Nb3WMo4 in P4/mmm, Ta substituting for Mo (8-fold site), 6.25% Ta | BEEF-vdW | density of states within about 0.4 eV of the Fermi energy 0.625 states/eV per atom
1T''-vanadium ditelluride in C2/m | r2SCAN+D3(BJ) | enthalpy of formation -0.37 eV per atom
bcc tantalum | r²SCAN | length of lattice vector a 3.307 Å [expt.: a = 3.298 Å (bcc, 298 K, X-ray diffraction)]
MgCd$_{5}$Zn$_{6}$S$_{9}$Se$_{3}$ in Cm, small pair separation | PBEsol | pair interaction energy E$_{int}$ (negative values indicate attraction) 0.016 eV
ordered SrBiCuS$_{2}$Te$_{0.5}$Se$_{0.5}$ in Amm2 | LDA (remark: doubtful: it includes the strain energy of another functional's geometry) | E$_{mix}$ (ref. SrBiCuS$_{2}$Se and SrBiCuS$_{2}$Te, both Cmcm) 5.491 meV per atom
AsP in P2/m, ultrathin sheet, thickness of 2 layers | rMGGAC | VBM depth below vacuum 5.50 eV
ordered AgGa$_{2}$AsSe$_{0.5}$S$_{1.5}$ in C2 | PBEsol | G$_{VRH}$ 26.18 GPa | Hill-averaged Young's modulus 69.48 GPa | highest zone-center phonon frequency of the computed cell 328.7 cm-1 | E$_{mix}$ (ref. AgGa$_{2}$AsSe$_{2}$ and AgGa$_{2}$AsS$_{2}$, both I$\bar{4}$m2) -0.486 meV per atom | ν$_{VRH}$ 0.327 | longitudinal sound velocity v$_{l}$ (polycrystalline) 4.460 km s⁻¹
Fe$_{3}$CoNi, (11$\bar{2}$0) surface slab, about 7 Å thick, with ruthenium in place of the outermost iron | r²SCAN | density of states within about 0.2 eV of the Fermi energy 0.727 states/eV per atom | near-E$_{F}$ spin polarization -55.52 % | maximum local spin moment 2.992 Bohr magnetons